DFT results

LiF was studied in DFT (PBEsol), where its theoretical smallest valence-to-conduction band gap at the same k-point equals 9.089 eV. When LiF (Fm-3m) is measured, the band gap is 13.7 eV (rock salt, mostly low-temperature values).

Within PET-OMAD-S (machine-learned potential), NbAl2 in I4/mmm (at 3 GPa) is found to have an average volume per atom of 15.8 Å3/atom.